First-principles data

Crystal, Case, Theory, Remark, "Mean ICOHP of the intact back bonds to Ge, Si before the modification (surface Ge bonded to 1 Br of the added atoms) [eV]", "Mean ICOHP of the intact back bonds to Ge, Si after the modification (surface Ge bonded to 1 Br of the added atoms) [eV]"
"Si0.5Ge0.5(100)-(2×1), with one H on each dimer atom, after replacing 6.5 H per nm² by Br", lateral cell area of 1.23 nm², r2SCAN+rVV10, from a provisional projection; one random arrangement of the alloy, -5.16, -5.06